r²SCAN+rVV10 predicts that the etch step (*Si)3Si(CH3) + HF(g) → (*Si)3SiF + CH4(g) (HF replacing CH3) on CH$_3$-Si(111) (every atop Si site bearing one CH$_3$) (A$_{cell}$ = 1.15 nm²) (remark: this method missed its lab check on barriers) has an activation barrier (from the adsorbed state) of 1.95 eV, a transition-state energy (relative to the separated reactants) of 1.79 eV and a reverse barrier (from the adsorbed products) of 3.33 eV.
rev-vdW-DF2//r²SCAN+rVV10 predicts that the etch step (*O)3Si(OH) + H2O(g) + H2O(g) → (*O)2Si(OH)2 + *OH + H2O(g) (H2O breaking the Si-O back bond, with a second H2O as the proton's relay) on a-SiO$_2$ with 4.1 OH/nm² (Si site with initial Si–O bond lengths of 1.59, 1.61, 1.64 and 1.65 Å, cell area 1.45 nm²) (remark: r2SCAN+rVV10 missed its lab check on barriers; a higher saddle may lie on the way; one patch of a glass that a learned potential made; one site of one small amorphous model; the surface is metastable, as it has a lower form) has an activation barrier (from the adsorbed state) of 1.34 eV, a transition-state energy (relative to the separated reactants) of 0.01 eV and a reverse barrier (from the adsorbed products) of 1.62 eV.